- RhCl(PF3)2(a) → Rh(PF3)2(a) + Cl(a) on the Rh(211) surface with a preadsorbed aluminum density of 5.6 atoms/nm², supercell area of 1.78 nm²: rev-vdW-DF2 r(Rh···Cl) of the scissile bond in the transition structure 3.01 Å, abs(ν_imag) at the TS, rigid slab 29 cm^-1, q_Bader(ads) at the TS -1.26 e, E_ZPE(TS) − E_ZPE(IS) -0.01 eV